First-principles data

monoclinic AuBaSe3 [P21/m] by r²SCAN+rVV10 → absorption of a small sphere in water (400 to 700 nm) 17 μm²/μm³, absorption of a small sphere in water (700 to 1350 nm) 7.3 μm²/μm³
monoclinic F7MnSc [P21] by r²SCAN+U → mean spins with what they induce (Mn) 3 μB
trigonal AmF6Li2 [P-31m] by r²SCAN shifted to the HSE06 gap → refractive index at long wavelengths 1.57, electronic permittivity 2.47, refractive index at 589 nm 1.59, birefringence at long wavelengths 0.035, birefringence at 589 nm 0.039, Abbe number 34
monoclinic ClI3Ni2 [C2/m] by r²SCAN+U+rVV10 → nearest neighbours (Ni–Cl) 2.44 Å, nearest neighbours (Ni–I) 2.70 Å
Cs2ZnSiO4 [Cmc21] by r²SCAN → formation energy -2.30 eV per atom
rhombohedral K3La3O8Pu [R-3m] by r²SCAN → hole mass (in the ab plane) 5.2 m_e
TiNi3Ga2 [P-3m1] by r²SCAN → formation energy -0.48 eV per atom
Ca3V10O25 [P1] by r²SCAN+U → electron density of states mass 11 m_e, effective density of conduction states at 300 K 9.3e+20 per cm³, distance to the next conduction band of its spin 0.01 eV, distance to the conduction bottom of the other spin 0.37 eV, hole density of states mass 8.6 m_e, effective density of valence states at 300 K 6.4e+20 per cm³